{"formula": "Ti2MnCu", "sg": "No. 123", "xc": "r2SCAN meta-GGA", "density [g/cm³]": 6.53, "cohesive energy [eV/atom]": 4.25, "states at Fermi level [per eV per atom]": 0.89}
{"formula": "cuprous aluminum chloride", "sg": "No. 112", "xc": "DFT (PBE)", "density [g/cm³]": 2.41, "energy above competing phases [meV/atom]": -20, "cohesive energy [eV/atom]": 3.32}
{"formula": "ThUPdPt5", "sg": "No. 123", "xc": "r2SCAN meta-GGA", "density [g/cm³]": 17.57, "energy above competing phases [meV/atom]": 16, "cohesive energy [eV/atom]": 6.46, "states at Fermi level [per eV per atom]": 0.50}
{"formula": "ordered Sn0.5Ge0.5Se", "sg": "No. 11", "xc": "r2SCAN meta-GGA", "density [g/cm³]": 5.44, "energy above competing phases [meV/atom]": 33, "cohesive energy [eV/atom]": 3.35}
{"formula": "potassium magnesium chloride", "sg": "No. 62", "xc": "r2SCAN meta-GGA", "density [g/cm³]": 2.34, "energy above competing phases [meV/atom]": 9, "cohesive energy [eV/atom]": 3.50, "lab value": "density = 2.34 g/cm³ (orthorhombic perovskite, single crystal, direct density measurement)"}
{"formula": "TaNi4P2", "sg": "No. 136", "xc": "DFT (PBE)", "density [g/cm³]": 9.57, "energy above competing phases [meV/atom]": 1, "cohesive energy [eV/atom]": 5.46, "states at Fermi level [per eV per atom]": 0.68}
{"formula": "Pb2BrClF2", "sg": "No. 11", "xc": "r2SCAN meta-GGA", "density [g/cm³]": 7.32, "energy above competing phases [meV/atom]": 4, "cohesive energy [eV/atom]": 3.61}
{"formula": "ScBeGe", "sg": "No. 194", "xc": "r2SCAN meta-GGA", "density [g/cm³]": 4.50, "cohesive energy [eV/atom]": 4.55, "states at Fermi level [per eV per atom]": 0.41}
{"formula": "CrTiTaO6", "sg": "No. 102", "xc": "r2SCAN+U", "density [g/cm³]": 6.48, "energy above competing phases [meV/atom]": -1}
{"formula": "AuSnF8", "sg": "No. 8", "xc": "r2SCAN meta-GGA", "density [g/cm³]": 4.29, "energy above competing phases [meV/atom]": 34, "cohesive energy [eV/atom]": 3.16}
{"formula": "yttrium metaborate", "sg": "No. 72", "xc": "r2SCAN meta-GGA", "density [g/cm³]": 3.69, "energy above competing phases [meV/atom]": 0, "cohesive energy [eV/atom]": 6.94}
{"formula": "LuAuSi", "sg": "No. 187", "xc": "r2SCAN meta-GGA", "density [g/cm³]": 11.39, "energy above competing phases [meV/atom]": 19, "cohesive energy [eV/atom]": 4.94, "states at Fermi level [per eV per atom]": 0.51}
{"formula": "Mn3Fe", "sg": "No. 164", "xc": "DFT (PBE)", "density [g/cm³]": 8.26, "energy above competing phases [meV/atom]": 67, "cohesive energy [eV/atom]": 4.10, "states at Fermi level [per eV per atom]": 1.35}
{"formula": "Ba2MgMnO6", "sg": "No. 225", "xc": "DFT (PBE)", "density [g/cm³]": 5.88, "energy above competing phases [meV/atom]": 159, "cohesive energy [eV/atom]": 4.97, "states at Fermi level [per eV per atom]": 0.57}
{"formula": "Mo3GaC", "sg": "No. 221", "xc": "r2SCAN meta-GGA", "density [g/cm³]": 8.75, "energy above competing phases [meV/atom]": 285, "cohesive energy [eV/atom]": 5.36, "states at Fermi level [per eV per atom]": 0.63}
{"formula": "CsFeO2", "sg": "No. 46", "xc": "DFT (PBE)", "density [g/cm³]": 4.89, "energy above competing phases [meV/atom]": 8, "cohesive energy [eV/atom]": 4.46}
{"formula": "TlMn3AlO8", "sg": "No. 166", "xc": "r2SCAN meta-GGA", "density [g/cm³]": 4.62, "energy above competing phases [meV/atom]": 11, "cohesive energy [eV/atom]": 5.05}
{"formula": "RhPd6Pt", "sg": "No. 225", "xc": "DFT (PBE)", "density [g/cm³]": 12.80, "energy above competing phases [meV/atom]": 37, "cohesive energy [eV/atom]": 4.16, "states at Fermi level [per eV per atom]": 2.09}
{"formula": "Gd2Co3Ga", "sg": "No. 166", "xc": "r2SCAN meta-GGA", "density [g/cm³]": 9.16, "energy above competing phases [meV/atom]": 61, "cohesive energy [eV/atom]": 4.41, "states at Fermi level [per eV per atom]": 0.58}
{"formula": "Mn3CrTe4", "sg": "No. 194", "xc": "r2SCAN+rVV10", "density [g/cm³]": 6.35, "cohesive energy [eV/atom]": 3.50, "states at Fermi level [per eV per atom]": 0.17}
{"formula": "Fe2CrO6", "sg": "C2", "xc": "r2SCAN+U", "density [g/cm³]": 2.95}
{"formula": "Eu2InAlS5", "sg": "No. 8", "xc": "r2SCAN+rVV10", "density [g/cm³]": 4.60, "energy above competing phases [meV/atom]": 60, "cohesive energy [eV/atom]": 4.59, "states at Fermi level [per eV per atom]": 0.16}
{"formula": "SnSb2Te4", "sg": "R-3m", "xc": "r2SCAN+rVV10", "density [g/cm³]": 6.37, "energy above competing phases [meV/atom]": 1, "cohesive energy [eV/atom]": 2.90, "lab value": "density = 6.493 g/cm³ (trigonal, calculated from lattice parameters)"}
{"formula": "Sr2Zn3As2O2", "sg": "No. 139", "xc": "r2SCAN+rVV10", "density [g/cm³]": 5.91, "energy above competing phases [meV/atom]": -12, "cohesive energy [eV/atom]": 3.83}